Simulation summary

As measured, Rb2KAlF6 (elpasolite, Fm-3m) has a density of 3.554 g/cm³ (single crystal, 293 K, X-ray density, single-crystal X-ray diffraction). Within HSE, trigonal Rb2KAlF6 (rubidium potassium aluminum fluoride) [#164] is found to have a mass per unit volume of 2.734 g/cm^3, a mean distance to the closest neighbouring atom of 2.097 Å, an a-axis length of 6.151 Å, a c-axis lattice parameter of 6.506 Å and an average K-site bond length (6 nearest neighbors) of 2.640 Å.
hexagonal intermetallic Cu3Ag3Al2 [#189] was studied in r²SCAN, where its electrical resistivity at 300 K equals 8 μΩ-cm.
Within r²SCAN, cubic intermetallic YAgZn2 [#225] is found to have a DOS near EF (about ±0.2 eV) of 0.344 states/eV per atom, an avg. Fermi velocity vF of 6.666 10⁵ m/s, an unscreened plasma energy averaged over polarisation directions of 4.829 eV and a direction-averaged ρλ of 15.18 10⁻¹⁶ Ω m².
tetragonal WSi (tungsten silicide) [#129] (+2% axial strain in the [100] direction) was studied in r²SCAN+SOC, where its theoretical bandgap equals 0.0 eV.
InGa4AlP6 [P3m1] was studied in HISS, where its polycrystalline transverse sound velocity equals 3.741 km s⁻¹ and its elastic Debye temperature θD equals 448.8 K.
Within GGA-PBEsol, tetragonal Sc2SbO2 [#139] is found to have an incompressibility of 90 GPa.
orthorhombic PdGe2 (palladium germanide) [#58] was studied in r²SCAN, where its DOS near EF (about ±0.2 eV) equals 0.333 states/eV per atom.
rhombohedral YCrF6 (yttrium chromium fluoride) [#148] ((0001) biaxial strain, ε = -4.5%) was studied in PET-OMat-S (machine-learned potential), where its atomic volume equals 16 Å³/atom.
tetragonal K2CdPbO4 (potassium cadmium lead oxide) [#121] was studied in GGA-PBEsol, where its theoretical minimum vertical band gap equals 1.089 eV.
Within GGA-PBEsol, tetragonal Mg2CuAgSb2 (magnesium copper silver antimonide) [#115] is found to have an atomic volume of 21 Å³/atom.
Within GGA-PBEsol, trigonal TaCr2SiC4 [#156] (4.5 GPa) is found to have an atomic volume of 11 Å³/atom.
Within mTASK, tetragonal InAl2P2Bi [#119] is found to have a directional harmonic mean hole mass ⟨1/mh*⟩⁻¹ of 0.231 m0.